Calculated properties

TiAl2 (Pmmn), (100) surface, 4.6 Å film | PBEsol | specific surface energy: 1.59 J/m^2
MnGa12(001) (Im-3, cubic), film 7.5 angstroms in thickness | r2SCAN (remark: doubtful) | specific surface energy: 0.57 J/m^2
Cs2PdH4(100) (P42/mnm, tetragonal), film 15.3 angstroms in thickness | WC | specific surface energy: 0.19 J/m^2
Ti4Mo(001) (P21/m, monoclinic), film 8.0 angstroms in thickness | HSE06 (remark: doubtful: it includes the strain energy of another functional's geometry) | specific surface energy: 1.82 J/m^2